Computed values

## orthorhombic intermetallic Ti5Ir in Cmmm
r2SCAN+SOC results
E_f: -0.37 eV atom⁻¹

## monoclinic CsRb2Bi3Te2SSe3 in Cm
PBEsol results
E_f: -0.71 eV atom⁻¹

## orthorhombic intermetallic ZrCoZn in Cmcm
HSE06 results
E_f: -0.15 eV atom⁻¹

## Rh2MgIn in P4/mmm
r2SCAN+SOC results
E_f: -0.56 eV atom⁻¹

## tetragonal Fe2CrCSn in P4/mmm
PBEsol results
E_f: -0.04 eV atom⁻¹

## In2GaAlSb3As in P1
PBEsol results
E_f: -0.13 eV atom⁻¹

## cubic intermetallic TiAgCu4 in F-43m
TM results
remark: doubtful: it includes the strain energy of another functional's geometry
E_f: -0.04 eV atom⁻¹

## Ca2CuPt3 in R-3m
optB88-vdW results
remark: doubtful: it includes the strain energy of another functional's geometry
E_f: -0.89 eV atom⁻¹

## ZrWIr6 in P-6m2
HSE06 results
E_f: -0.67 eV atom⁻¹

## Ge2BiInTe5 in Cm
SG4 results
E_f: -0.12 eV atom⁻¹

## AlInW2O8 in P-3m1
PBEsol results
E_f: -2.17 eV atom⁻¹

## BaPbCdO2Cl2 in Cm
r2SCAN results
E_f: -1.94 eV atom⁻¹

## trigonal Hf2SiN4 in P-3m1
r2SCAN results
E_f: -1.09 eV atom⁻¹

## monoclinic intermetallic Ti2NbV2Fe in C2/m
RPA@r2SCAN results
E_f: -0.04 eV atom⁻¹

## orthorhombic intermetallic Fe2Pt in Cmmm
WC results
remark: doubtful: it includes the strain energy of another functional's geometry
E_f: -0.11 eV atom⁻¹

## Rb2CaCl4 in I4/mmm
rSCAN results
remark: doubtful: it includes the strain energy of another functional's geometry
E_f: -2.44 eV atom⁻¹

## tetragonal intermetallic Cd3Pt4Ga in I4/mmm
PBEsol results
E_f: -0.39 eV atom⁻¹

## La2TaNb3Rh4 in C222
optB86b-vdW results
remark: doubtful: it includes the strain energy of another functional's geometry
E_f: -0.33 eV atom⁻¹

## tetragonal Cs2SnCl5I in I4mm
r2SCAN+D3(BJ) results
E_f: -1.76 eV atom⁻¹

## tetragonal ordered Ta1.5Nb0.5Cr in P4/mmm
LDA results
E_f: 0.02 eV atom⁻¹

## tetragonal Ba2PtZnN (barium platinum zinc nitride) in P4/mmm
r2SCAN results
E_f: -0.46 eV atom⁻¹

## rhombohedral intermetallic La4Ga2Al in R-3m
r2SCAN results
E_f: -0.43 eV atom⁻¹

## orthorhombic intermetallic W2Ru3Cu3 in Amm2
HSE06 results
E_f: 0.19 eV atom⁻¹

## Ba3O2Se in P-3m1
r2SCAN results
E_f: -2.56 eV atom⁻¹

## PtPdAgAl in P4mm
PBEsol results
E_f: -0.63 eV atom⁻¹

## rhombohedral CsLuSeTe in R3m
r2SCAN+D3(BJ)-ATM+SOC results
E_f: -1.76 eV atom⁻¹

## cubic Ba2TiTaO6 (barium titanium tantalum oxide) in Fm-3m
BLYP results
remark: doubtful: it includes the strain energy of another functional's geometry
E_f: -3.22 eV atom⁻¹

## hexagonal intermetallic MoNi5 in P-62m
RPA@r2SCAN results
E_f: -0.02 eV atom⁻¹

## AsBi3P2 in Cm
LDA results
E_f: 0.17 eV atom⁻¹

## trigonal CdGe2SeTe2 in P3m1
LDA results
E_f: -0.17 eV atom⁻¹

## orthorhombic LaTiC (lanthanum titanium carbide) in Pmmn
PBEsol results
E_f: -0.44 eV atom⁻¹

## HgCd3S2Se2 in R3m
PET-MAD-S 1.6 (machine-learned potential) results
E_f: -0.54 eV atom⁻¹